Relaxed structures from a DFT study of C on O's site next to Mg on Zr's site in ZrO2 (P21/c); on the O site with 3 Zr at 2.05 to 2.16 Å

They can include metastable forms, forms that only their symmetry keeps from distorting, and reference structures, such as a clean host or a free molecule. Many lattices were held, and may come from another functional. Learned potentials proposed many of the starting structures, and made any amorphous part.

A supercell with the defect (1 C, 1 Mg, 95 O and 47 Zr atoms, charge -2), relaxed in r2SCAN:
144
Lattice="-4.2917 -10.4497 -5.2508 4.2917 -10.4497 5.2508 -11.1685 5.2249 5.2802" pbc="T T T"
Zr -3.447 -10.289 -3.733
O -4.966 -9.109 -2.737
O -4.505 -6.594 -2.511
O -4.425 -11.759 -2.445
O -2.594 -14.762 -1.833
O -7.767 -9.558 -1.816
O -2.627 -9.568 -1.831
O -2.715 -4.555 -1.757
Zr -6.054 -10.701 -1.563
Zr -6.043 -5.43 -1.505
Zr -3.836 -13.279 -1.114
Zr -8.96 -8.066 -1.095
Zr -3.824 -8.075 -1.102
O -2.097 -17.385 -0.795
O -7.267 -12.162 -0.79
O -2.096 -12.174 -0.796
O -2.072 -7.021 -0.809
O -12.445 -6.929 -0.769
O -7.252 -6.922 -0.776
O -0.223 -19.597 -0.079
O -5.405 -14.402 -0.095
O -0.245 -14.396 -0.129
O -10.537 -9.176 -0.103
O -5.397 -9.184 -0.113
O -0.255 -9.186 -0.11
O -10.546 -3.969 -0.096
O -5.445 -3.964 -0.115
O -0.238 -4.018 -0.115
O -4.934 -11.731 0.144
O -10.076 -6.504 0.138
O -4.891 -6.484 0.122
O -3.03 -3.395 0.669
O -3.06 -13.958 0.805
O -8.189 -8.736 0.803
O -3.073 -8.728 0.821
O -13.348 -3.544 0.821
O -8.203 -3.519 0.817
Zr -1.339 -18.065 1.113
Zr -6.498 -12.841 1.117
Zr -1.352 -12.839 1.101
Zr -11.659 -7.623 1.113
Zr -6.462 -7.604 1.115
Zr -1.362 -7.602 1.107
Zr -11.645 -2.419 1.138
Zr -6.457 -2.408 1.093
Mg -1.312 -2.47 1.244
Zr -4.182 -4.892 1.448
Zr 0.908 -15.498 1.528
Zr -4.254 -15.449 1.539
Zr -9.394 -10.221 1.534
Zr -4.276 -10.232 1.535
Zr 0.8 -10.185 1.539
Zr -9.398 -5.016 1.547
Zr 0.868 -4.98 1.524
Zr -4.188 0.175 1.526
O -2.528 -16.545 1.831
O -2.576 -11.346 1.83
O -12.855 -6.131 1.848
O -2.511 -6.066 1.787
O -7.674 -0.91 1.848
O -2.485 -0.858 1.772
O -7.696 -11.352 1.857
O -7.713 -6.165 1.88
O -5.823 -14.324 2.529
O -0.643 -14.313 2.498
O -10.969 -9.115 2.519
O -5.844 -9.104 2.531
O -0.705 -9.087 2.515
O -10.973 -3.909 2.539
O -5.804 -3.879 2.506
O -5.815 1.341 2.523
O -0.644 -3.895 2.559
O -0.276 -11.748 2.72
O -5.335 -1.341 2.741
O -5.34 -17.017 2.765
O -10.494 -11.794 2.764
O -5.361 -11.784 2.775
O -10.513 -6.577 2.769
O -5.35 -6.565 2.754
O -0.2 -6.568 2.757
O -10.486 -1.384 2.779
C 2.428 -12.41 3.089
O -8.621 -14.757 3.424
O -3.483 -14.772 3.437
O -3.511 -9.554 3.441
O -8.62 -9.528 3.427
O -8.624 -4.328 3.437
O -3.456 -4.285 3.375
O 1.64 -9.569 3.469
O -8.624 0.908 3.456
Zr -6.937 -15.912 3.747
Zr -12.074 -10.662 3.746
Zr -12.09 -5.455 3.745
Zr -1.755 -5.415 3.724
Zr -6.928 -0.204 3.734
Zr -6.917 -10.66 3.767
Zr -1.796 -10.669 3.751
Zr -6.917 -5.478 3.765
Zr -12.067 -0.246 3.783
Zr 0.589 -13.26 4.034
Zr -4.683 -2.83 4.144
Zr -9.815 -13.281 4.185
Zr -4.692 -13.288 4.171
Zr -9.828 -8.055 4.186
Zr 0.474 -8.05 4.166
Zr -4.697 -8.037 4.177
Zr -9.83 -2.851 4.18
Zr -9.939 2.408 4.2
O -2.964 -6.934 4.445
O -8.118 -12.16 4.484
O -2.986 -12.159 4.475
O -8.121 -1.728 4.482
O -8.167 -6.89 4.577
O -1.102 -9.175 5.134
O -6.251 -3.959 5.137
O -6.255 -9.191 5.182
O -0.603 -11.722 5.337
O -10.926 -11.721 5.395
O -5.779 -11.737 5.401
O -10.935 -6.487 5.412
O -5.779 -6.507 5.387
O -0.623 -6.483 5.381
O -10.925 -1.307 5.417
O -5.781 -1.268 5.382
O -11.063 3.93 5.375
O -9.057 -8.827 6.038
O -3.903 -3.514 6.033
O -3.899 -8.733 6.066
O 1.218 -8.682 6.079
O -9.052 -3.565 6.088
O -9.08 1.721 6.069
Zr -2.178 -7.63 6.362
Zr -7.354 -2.382 6.374
Zr -7.407 -7.69 6.517
Zr -5.087 -10.24 6.803
Zr -5.103 -5.027 6.763
O -8.531 -11.372 7.097
O -3.359 -6.105 7.075
O -8.558 -0.905 7.102
O -8.677 -6.162 7.224
O -6.638 -9.191 7.812
O -6.678 -3.882 7.77
O -6.082 -6.514 7.985
Zr -7.686 -5.398 9.008
